DFT results

compound, space group, system, functional, remark, work function φ [eV]
Mg₄Au₅Al, "P4/mmm, tetragonal", "(101) surface plane, 12.7 Å thick film", PBEsol, -, 3.96
CoAl₅, "P3̄m1, trigonal", "(101̄0) surface plane, 12.1 Å thick film", HISS, doubtful, 4.12
Ca₆AgGa₅, "Cmmm, orthorhombic", "(010) surface plane, 7.7 Å thick film", HSE06, -, 3.47
MoRuAl, I4mm, "(110) surface, 6.2 Å film", BEEF-vdW, -, 4.63
Sc₆Ru₅Ge, "Immm, orthorhombic", "(001) surface plane, 6.7 Å thick film", r2SCAN, -, 4.17
selenium (Se), -, "film with its surfaces parallel to the (001) planes, around 11 angstroms thick, outermost selenium swapped out for tellurium", HSE06+D3(BJ), "doubtful: the cells may differ in a second way, such as a distortion that only some of them made, so their differences needn't come from the stated change", 5.30
HfTa₃Si₂, "Fmm2, orthorhombic", "(110) surface plane, 6.6 Å thick film", HISS+SOC, -, 3.94
GePbC, P-3m1, "(11-20) surface, 3.9 Å film", PBEsol, -, 4.45